Calculated properties

IrBe₂Al in Fm3̄m by DFT (PBEsol) → volume per atom 10.9 Å3/atom
sodium bismuth double tungstate in P1̄ by r2SCAN meta-GGA → net spin moment 0.00 μB per atom